Simulation summary

amorphous MgSiO3, one Ar atom, at one cell's bottleneck, in a ring of 3 Mg, 3 Si and 6 O atoms, centred 2.03 Å from the nearest atom of the undisturbed glass, closest contact Ar to O 2.60 Å by r2SCAN on r2SCAN+rVV10 geometries (remark: not checked against measurements; a learned potential made the glass; bonds of the glass change; one of the path's saddles is unconfirmed, so the barrier may be too low; a lower path may be missing) -> permeation activation energy E<sub>P</sub> (maximum along the most favorable pathway through the glass, measured from the free gas) 4.18 eV, migration energy E<sub>m</sub> (deepest site to the peak of the lowest-barrier path across the glass) 3.64 eV
amorphous MgAl2O4, one H2 molecule, at one cell's bottleneck, in a ring of 2 Al, 2 Mg and 4 O atoms, centred 1.18 Å from the nearest atom of the undisturbed glass, closest contact H to Mg 1.86 Å by r2SCAN+rVV10 (remark: not checked against measurements; a learned potential made the glass; bonds of the glass change) -> permeation activation energy E<sub>P</sub> (maximum along the most favorable pathway through the glass, measured from the free gas) 1.54 eV, migration energy E<sub>m</sub> (deepest site to the peak of the lowest-barrier path across the glass) 1.41 eV, change in the permeation barrier due to zero-point motion 0.22 eV
amorphous Al3O3N, one N2 molecule, at one cell's bottleneck, in a ring of 6 Al and 6 O atoms, centred 0.77 Å from the nearest atom of the undisturbed glass, closest contact N to Al 1.92 Å by PBE0-D3(BJ) on r2SCAN+rVV10 geometries (remark: not checked against measurements; a learned potential made the glass; bonds of the glass change; for the intact gas, which may also react with the glass; a lower path may be missing) -> permeation activation energy E<sub>P</sub> (maximum along the most favorable pathway through the glass, measured from the free gas) 5.03 eV, migration energy E<sub>m</sub> (deepest site to the peak of the lowest-barrier path across the glass) 3.97 eV
TiSi<sub>2</sub>O<sub>6</sub> glass, one Kr atom, at one cell's bottleneck, in a ring of 1 Ti, 7 Si and 8 O atoms, centred 1.77 Å from the nearest atom of the undisturbed glass, closest contact Kr to O 2.76 Å by r2SCAN on r2SCAN+rVV10 geometries (remark: not checked against measurements; a learned potential made the glass) -> permeation activation energy E<sub>P</sub> (maximum along the most favorable pathway through the glass, measured from the free gas) 2.08 eV, migration energy E<sub>m</sub> (deepest site to the peak of the lowest-barrier path across the glass) 2.12 eV
amorphous ZrO2, one triplet O2 molecule, at one cell's bottleneck, in a ring of 5 Zr and 5 O atoms, centred 1.09 Å from the nearest atom of the undisturbed glass, closest contact O to O 2.15 Å by r2SCAN+rVV10 (remark: not checked against measurements; a learned potential made the glass; bonds of the glass change; the search can miss sites where the gas takes an electron or reacts; for the intact gas, which may also react with the glass; the gas is partly an ion, which semilocal DFT favours; some of the gas's spin passes to the glass; one of the path's saddles is unconfirmed, so the barrier may be too low; a lower path may be missing) -> permeation activation energy E<sub>P</sub> (maximum along the most favorable pathway through the glass, measured from the free gas) 5.07 eV, migration energy E<sub>m</sub> (deepest site to the peak of the lowest-barrier path across the glass) 4.48 eV, change in the permeation barrier due to zero-point motion 0.05 eV
GeSe glass, one N2 molecule, at one cell's bottleneck, in a ring of 9 Ge and 6 Se atoms, centred 2.09 Å from the nearest atom of the undisturbed glass, closest contact N to Ge 2.50 Å by r2SCAN+rVV10 (remark: not checked against measurements; a learned potential made the glass; a lower path may be missing; the top is approximate, as no saddle converged) -> permeation activation energy E<sub>P</sub> (maximum along the most favorable pathway through the glass, measured from the free gas) 1.79 eV, migration energy E<sub>m</sub> (deepest site to the peak of the lowest-barrier path across the glass) 1.50 eV, change in the permeation barrier due to zero-point motion 0.04 eV
amorphous Y2Si2O7, one Ne atom, at one cell's bottleneck, in a ring of 2 Y, 3 Si and 5 O atoms, centred 1.22 Å from the nearest atom of the undisturbed glass, closest contact Ne to O 2.34 Å by r2SCAN+rVV10 (remark: not checked against measurements; a learned potential made the glass; bonds of the glass change) -> permeation activation energy E<sub>P</sub> (maximum along the most favorable pathway through the glass, measured from the free gas) 2.04 eV, migration energy E<sub>m</sub> (deepest site to the peak of the lowest-barrier path across the glass) 2.03 eV, change in the permeation barrier due to zero-point motion 0.04 eV
Na<sub>2</sub>Si<sub>2</sub>O<sub>5</sub> glass, one Ar atom, at one cell's bottleneck, in a ring of 2 Na, 4 Si and 6 O atoms, centred 2.13 Å from the nearest atom of the undisturbed glass, closest contact Ar to Na 2.53 Å by r2SCAN+rVV10 (remark: not checked against measurements; a learned potential made the glass; bonds of the glass change) -> permeation activation energy E<sub>P</sub> (maximum along the most favorable pathway through the glass, measured from the free gas) 1.65 eV, migration energy E<sub>m</sub> (deepest site to the peak of the lowest-barrier path across the glass) 1.38 eV, change in the permeation barrier due to zero-point motion 0.03 eV